DFT results

Formula & Case & Method & Remark & Result \\
\hline
elementary step CH₃OH* → CH₃* + OH* on the Ru(0001) surface precovered by cyclohexa-1,3-diene (1.9 per nm²) & 1.59 nm² cell, chd: 1,3-cyclohexadiene & rev-vdW-DF2 & this method missed its lab check on clean surfaces' barriers; a structure isn't fully relaxed; the clean surface's cell may differ in width & transition-state destabilisation relative to the clean surface, both energies referenced to the gas (positive = less stable) -0.05 eV \\
m-HfO₂(001) between two TaN(001) contacts & N atom (bonded to 3 Ta at 2.06 to 2.68 Å and 2 Hf at 2.10 to 2.15 Å; 0.8 Å from the defect's centre; 1.5 Å into the monoclinic HfO2(001) from the electrode's outer plane) at an O vacancy (1.9 Å into the monoclinic HfO2(001) from the electrode's outer plane) in a stack & r2SCAN meta-GGA & one small model of the interface; the stack has a lower, rebuilt form; atoms move off their sites & ground-state Bader charge of N -1.73 e; number of screening electrons drawn onto the core-hole atom in states within roughly 1 eV of the Fermi energy 0.00 \\